Calculated properties

PBEsol gives PbNa2OTe (space group P4/mmm) a lowest optical phonon at the zone centre (negative if imaginary) of -184.5 cm⁻¹, a reflectance at 589 nm of 45.60 %, a refractive index at 589 nm of 4.182, an extinction coefficient at 589 nm of 1.975, a refractive index at 193 nm of 1.366 and an extinction coefficient at 193 nm of 1.630.
HSE06 predicts that InAuPt2 (space group P4/mmm) has a formation energy of -0.46 eV per atom.